- CsCuTeS3 [P213]: an optimally tuned hybrid (PBE-based, with a spin-orbit correction) min. direct gap minus E_g (optimally tuned hybrid DFT) 0.04 eV